First-principles data

DFT (LDA) run on ordered Si0.5Ge0.5 (space group Iba2), V_Si⁰ center, Si-rich limit, 32-atom supercell (remark: doubtful: it includes the strain energy of another functional's geometry) finished: defect formation enthalpy ΔHf = 1.34 eV
DFT-PBE run on Ge5Sn (space group Imm2), As_Ge center (next to 2 Ge and 2 Sn), 20% As doping, in-plane biaxial strain of +1.6%, (100) orientation (pseudocubic {110}) finished: electronic density of states near the Fermi level (within about 0.4 eV) = 0.391 states/eV per atom
rev-vdW-DF2 run on Se6Sn2Ti (space group P-3m1), V_Ti⁰ center, 36-atom supercell finished: calculated occupied-unoccupied gap = 0.000 eV
DFT-PBEsol run on hcp scandium(0001) slab, 10.2 Å slab finished: electronic density of states near the Fermi level (within about 0.2 eV) = 2.668 states/eV per atom